First-principles data

[DFT-r2SCAN] Tb3Cu3Sb4 (space group I-43d): rms displacement along one axis at 0 K (Tb) = 0.036 Å, rms displacement along one axis at 0 K (Cu) = 0.044 Å, rms displacement along one axis at 0 K (Sb) = 0.035 Å
[HSE06+SOC] Y4N2Te2Se (space group C2/m), electrons: Seebeck coefficient at 300 K (doping 1e+18 per cm³) = -533 μV/K, Seebeck coefficient at 300 K (doping 1e+19 per cm³) = -339 μV/K, Seebeck coefficient at 300 K (doping 1e+20 per cm³) = -170 μV/K, Seebeck coefficient at 300 K (doping 1e+21 per cm³) = -29 μV/K
[HSE06+SOC] SrMg2P2 (space group P-3m1), electrons: Seebeck coefficient at 300 K (doping 1e+18 per cm³) = -528 μV/K, Seebeck coefficient at 300 K (doping 1e+19 per cm³) = -331 μV/K, Seebeck coefficient at 300 K (doping 1e+20 per cm³) = -149 μV/K, Seebeck coefficient at 300 K (doping 1e+21 per cm³) = -36 μV/K
[r2SCAN+SOC] Au2B2SeS3 (space group C2): undoped carriers of each sign (900 K) = 3.2e+15 per cm³
[HSE06+SOC] alpha-TiNI: undoped Seebeck coefficient with scattering by density of states (300 K) = 428 μV/K, undoped Seebeck coefficient with scattering by density of states (600 K) = 129 μV/K, undoped Seebeck coefficient with scattering by density of states (900 K) = 10 μV/K
[r2SCAN+SOC] stronadelphite (Sr5(PO4)3F), electrons: highest power factor over relaxation time (300 K) = 2.9 ×10¹⁰ W/(m K² s), highest power factor over relaxation time (600 K) = 7.9 ×10¹⁰ W/(m K² s), highest power factor over relaxation time (900 K) = 14 ×10¹⁰ W/(m K² s)
[r2SCAN+rVV10] RuBi4I2 (space group I4/m) (remark: without LO-TO splitting): highest zone-center phonon = 274 cm-1
[r2SCAN+SOC] BaAl2Si2 (space group Cmcm), electrons (remark: The undoped crystal's own electrons and holes change the coefficient by 10 μV/K or more up to 10²¹ per cm³ at 300 K, up to 10²¹ at 600 K and up to 10²¹ at 900 K, and the second set's often at heavier doping and lower temperature too. Those values hang on the overlap, and on giving electrons and holes the same relaxation time. r2SCAN can close a real gap): Seebeck coefficient at 600 K (doping 1e+18 per cm³) = -5 μV/K, Seebeck coefficient at 600 K (doping 1e+19 per cm³) = -5 μV/K, Seebeck coefficient at 600 K (doping 1e+20 per cm³) = -6 μV/K, Seebeck coefficient at 600 K (doping 1e+21 per cm³) = -6 μV/K